Calculated properties

[DFT-HSE06] Na₂USnSe₄ [P2/m, #10]: theoretical smallest direct band-gap energy Eg,dir = 1.53 eV
[DFT-HSE06] As2OS2 [P1]: theoretical smallest direct band-gap energy Eg,dir = 1.99 eV, theoretical fundamental gap including spin–orbit effects = 1.81 eV
[DFT-HSE06] Ag₂CuCdCl₆ [P1, #1]: theoretical smallest direct band-gap energy Eg,dir = 2.01 eV
[DFT-HSE06] PtSiP [Pbca, #61]: theoretical smallest direct band-gap energy Eg,dir = 0.53 eV, theoretical fundamental gap including spin–orbit effects = 0.56 eV, theoretical SOC-corrected minimum direct gap = 0.56 eV
[DFT-r2SCAN] TbCoH₄ [Cmcm, #63] (remark: 4f levels left out): theoretical smallest direct band-gap energy Eg,dir = 0.23 eV
[DFT-HSE06] UNpBr₆ [C2/m, #12]: theoretical smallest direct band-gap energy Eg,dir = 2.49 eV
[DFT-r2SCAN] K₃TmSi₂O₇ [P6₃/mcm, #193] (remark: 4f levels left out): theoretical smallest direct band-gap energy Eg,dir = 4.35 eV
[DFT-HSE06] Ni₂PdNpO₈ [Cmmm, #65]: theoretical smallest direct band-gap energy Eg,dir = 0.86 eV
[DFT-HSE06] NdBrF2 [R-3m] (remark: 4f levels left out): theoretical smallest direct band-gap energy Eg,dir = 6.24 eV
[DFT-HSE06] Cs₂Ca(TeO₃)₂ [R3̄m, #166]: theoretical smallest direct band-gap energy Eg,dir = 5.06 eV, theoretical fundamental gap including spin–orbit effects = 4.93 eV, theoretical SOC-corrected minimum direct gap = 5.06 eV
[DFT-HSE06] ordered Ba₀.₅Ca₀.₅Se [R3̄m, #166]: theoretical smallest direct band-gap energy Eg,dir = 3.31 eV, theoretical fundamental gap including spin–orbit effects = 2.57 eV, theoretical SOC-corrected minimum direct gap = 3.21 eV
[DFT-HSE06] RbNp2Br7 [Cmmm]: theoretical smallest direct band-gap energy Eg,dir = 3.42 eV